## LaHg2 [P6/mmm], (11-20) surface, 7.5 Å film
r2SCAN meta-GGA results
electronic DOS in a window of about ±0.2 eV centered on the Fermi energy: 1.056 states/eV per atom

## NiBi4 [P4/nbm], (100) surface, 9.7 Å film
DFT-LDA results
electronic DOS in a window of about ±0.2 eV centered on the Fermi energy: 0.564 states/eV per atom

## tungsten molybdenum silicide WMo$_2$Si$_6$ [Fmmm, no. 69], (010) face, d$_{slab}$ = 7.8 Å
r2SCAN+SOC results
electronic DOS in a window of about ±0.2 eV centered on the Fermi energy: 0.456 states/eV per atom

## iron germanide Fe$_2$Ge, (110)-oriented film, ~11 Å thick, outermost Fe replaced by Mn
HSE06 hybrid DFT results
electronic DOS in a window of about ±0.2 eV centered on the Fermi energy: 0.301 states/eV per atom
spin polarization near E$_F$: -6.51 %
largest on-site spin moment: 3.871 μB

## TiPd$_4$Al$_3$ intermetallic [R-3m, no. 166]
WC results
electronic DOS in a window of about ±0.2 eV centered on the Fermi energy: 0.526 states/eV per atom

## lanthanum platinum selenide La$_2$PtSe [P6$_3$/mmc, no. 194], (11-20) face, d$_{slab}$ = 8.2 Å
DFT (PBEsol) results
electronic DOS in a window of about ±0.2 eV centered on the Fermi energy: 0.510 states/eV per atom

## Ag$_8$Zn$_2$Ga intermetallic [C2/m, no. 12], (110) face, d$_{slab}$ = 7.8 Å
r2SCAN+SOC results
electronic DOS in a window of about ±0.2 eV centered on the Fermi energy: 0.277 states/eV per atom

## hafnium indium nitride Hf$_6$In$_2$N [P-3m1, no. 164], (0001) face, d$_{slab}$ = 15.3 Å
vdW-DF3-opt2 results
electronic DOS in a window of about ±0.2 eV centered on the Fermi energy: 1.190 states/eV per atom